formula; space group; case; functional; E_surf [J m⁻²]
GeSi3C3Sn; P3m1; (11-20) surface, 6.7 Å film; PET-OMAD-S (machine-learned potential); 1.1